Task: estimate the r2SCAN+rVV10 result for a Pb-for-Mg substitution (Pb_Mg) in ordered Mg0.5Zn0.5Se in P-4m2, no. 115 (alloy with ordered site occupancies).
Answer: r_min(Pb–Se), charge state q = 0 2.88 Å and off-center displacement of Pb (charge state 0) 0.03 Å